Computed values

According to PBEsol, KLiZnSe₂ (potassium lithium zinc selenide) (I4̄m2) has a K0 of 30 GPa.
According to PBEsol, Sc₂In₂S (scandium indium sulfide) (R3̄m) has a K0 of 70 GPa.
At the PBEsol level, intermetallic TiAgCu₄ (F4̄3m) shows a K0 of 158 GPa.
According to r²SCAN, D022 MoNi₃ has a K0 of 255 GPa.
At the PBEsol level, LaGe₂TaO₈ (I4̄) shows a K0 of 195 GPa.
According to HSEsol, ZnAlSiN₃ (P2₁) has a K0 of 220 GPa.
According to HSE06+D3(BJ), CuNCO (Cmcm) has a K0 of 24 GPa.
At the PBEsol level, intermetallic CaAu₂Ga₃ (P6/mmm) shows a K0 of 83 GPa.
At the PBEsol level, Hf₄NbVC₆ (hafnium niobium vanadium carbide) (C2/m) shows a K0 of 269 GPa.
At the MACE-MPA-0 (machine-learned potential) level, intermetallic VCu₃ (Pm3̄m) shows a K0 of 124 GPa.
According to PBEsol, CuGa₃P₂S₂ (P4̄m2) has a K0 of 86 GPa.
At the PET-MAD-S 1.6 (machine-learned potential) level, TiV2SiC4 (Pmm2) shows a K0 of 206 GPa.